Calculated properties

- Hf₂ZrCr₃N₆ (space group P6̄2m, #189): r2SCAN density 9.483 g/cm³, mean distance to the nearest neighbour 2.118 Å, lattice constant a 5.016 Å, lattice constant c 5.531 Å, mean distance from the Cr site to its 6 nearest neighbours 2.070 Å
- Nb₃TiSi₂Sn₂ (space group P3m1, #156): r2SCAN density 6.758 g/cm³, mean distance to the nearest neighbour 2.591 Å, lattice constant a 3.635 Å, lattice constant c 13.32 Å, mean distance from the Si site to its 6 nearest neighbours 2.501 Å
- TaNbGe (space group P-62m): PBEsol density 11.52 g/cm³, mean distance to the nearest neighbour 2.641 Å, lattice constant a 7.143 Å, lattice constant c 3.390 Å, mean distance from the Nb site to its 4 nearest neighbours 2.600 Å
- LaTlS₂ (space group R3̄m, #166): PBEsol density 6.032 g/cm³, mean distance to the nearest neighbour 2.959 Å, lattice constant a 4.223 Å, lattice constant c 21.78 Å, mean distance from the La site to its 6 nearest neighbours 2.869 Å
- Cu₂ZnPbSe₄ (space group I4̄2m, #121): r2SCAN density 6.206 g/cm³, mean distance to the nearest neighbour 2.457 Å, lattice constant a 5.788 Å, lattice constant c 11.43 Å, mean distance from the Pb site to its 4 nearest neighbours 2.731 Å
- hcp Ta (space group P63/mmc): r2SCAN density 16.20 g/cm³, mean distance to the nearest neighbour 2.894 Å, lattice constant a 2.894 Å, lattice constant c 5.115 Å, mean distance from the Ta site to its 12 nearest neighbours 2.974 Å; vs observed: Ta (Im-3m): density 16600 kg/m³ (at STP)
- Ba₂RuZnO₆ (space group Fm3̄m, #225): r2SCAN (remark: not the ground state) density 6.794 g/cm³, mean distance to the nearest neighbour 2.131 Å, lattice constant a 8.068 Å, mean distance from the Ba site to its 12 nearest neighbours 2.854 Å
- Hg₃Be₄S₃Te₄ (space group R3m, #160): r2SCAN density 6.153 g/cm³, mean distance to the nearest neighbour 2.380 Å, lattice constant a 4.022 Å, lattice constant c 71.90 Å, mean distance from the Be site to its 4 nearest neighbours 2.385 Å
- CoSnF₆ (space group I4/m, #87), alternating spin-up and spin-down (101) planes: PBEsol (remark: doubtful: the cells may differ in a second way, such as a distortion that only some of them made, so their differences needn't come from the stated change) density 4.446 g/cm³
- YNi2Ga2 (space group Fddd): r2SCAN density 6.926 g/cm³, mean distance to the nearest neighbour 2.454 Å, lattice constant a 5.159 Å, lattice constant b 10.07 Å, lattice constant c 12.77 Å, mean distance from the Ga site to its 4 nearest neighbours 2.349 Å
- ReRu₃Co₂ (space group Amm2, #38): r2SCAN density 13.33 g/cm³, mean distance to the nearest neighbour 2.576 Å, lattice constant a 4.164 Å, lattice constant b 2.657 Å, lattice constant c 13.68 Å, mean distance from the Re site to its 12 nearest neighbours 2.608 Å
- ordered PSe₁.₅S₀.₅ (space group Cm, #8): HSE06+D3 density 3.913 g/cm³, mean distance to the nearest neighbour 2.224 Å, lattice constant a 14.67 Å, lattice constant b 3.654 Å, lattice constant c 12.15 Å, β of the conventional cell 120.4 °